Simulation summary

According to harmonic transition-state theory on optB88-vdW//rev-vdW-DF2, the reaction MoOF4* + Al* → MoOF3* + AlF* on Mo(110) precovered with 14.3 Al per nm² (1.12 nm² cell) (remark: the same calculation in rev-vdW-DF2 missed its lab check on clean surfaces' barriers; an adsorbed state may be short-lived; it may split as it lands; the saddle has no imaginary mode on a rigid slab; may be too fast, as any rise to the separated fragments isn't counted) has a log10 of the forward rate constant in s⁻¹ at 200 °C, per site at unit coverages of 6.3, a log10 of the forward rate constant in s⁻¹ at 300 °C, per site at unit coverages of 7.4 and a log10 of the forward rate constant in s⁻¹ at 400 °C, per site at unit coverages of 8.2.

At the harmonic transition-state theory on optB88-vdW//rev-vdW-DF2 level, the reaction Ir(hfac)(CO)2* → Ir(hfac)(CO)* + CO* on Ir(111) precovered with 1.2 hfac per nm² (1.61 nm² cell, hfac: hexafluoroacetylacetonate) (remark: the same calculation in rev-vdW-DF2 missed its lab check on clean surfaces' barriers; may be too fast, as any rise to the separated fragments isn't counted) shows a log10 k_fwd (s⁻¹) at 200 °C of 8.3, a log10 k_fwd (s⁻¹) at 300 °C of 9.0, a log10 k_fwd (s⁻¹) at 400 °C of 9.5 and a log10 of the reactive sticking probability at 300 °C, assuming no blocking by the layer of 0.0.

According to harmonic transition-state theory on rev-vdW-DF2, the reaction Rh(hfac)* → Rh(CF3C(O)CC(CF3)O)* + H* on Rh(100) (hfac: hexafluoroacetylacetonate) (remark: this method missed its lab check on barriers; a bond is so stretched that an adsorbate may be little more than its pieces; the barrier may be far too high, as the path may not begin at the reactant's lowest pose) has a log10 k_fwd (s⁻¹) at 200 °C of 5.9, a log10 k_fwd (s⁻¹) at 300 °C of 7.2 and a log10 k_fwd (s⁻¹) at 400 °C of 8.1.

According to harmonic transition-state theory on optB88-vdW//rev-vdW-DF2, CH₃CH₂I* dissociation to CH₃CHI* + H* on I/Ru(0001) with 4.9 I atoms/nm² (1.02 nm² cell) (remark: the same calculation in rev-vdW-DF2 missed its lab check on clean surfaces' barriers) has a log10 k_fwd (s⁻¹) at 200 °C of 1.7, a log10 k_fwd (s⁻¹) at 300 °C of 3.6, a log10 k_fwd (s⁻¹) at 400 °C of 4.9 and a common logarithm of the rate constant of the back reaction in s⁻¹ per site, at 300 °C and unit coverages of 6.9.